First-principles data

- free-standing (010) slab of polar orthorhombic (Pca21) HfO₂ with 4 cation layers, polar axis along c, 2 O per surface replaced by 2 F each, per 26 Å² cell: PBEsol on r2SCAN+rVV10 geometries (remark: not checked against measurements; the bare film is only metastable; it may have no barrier to the lower form; only metastable) substitution energy per O replaced with 2 F, relative to the clean slab, with HF as reactant and H₂O as by-product (negative if exothermic) -2.284 eV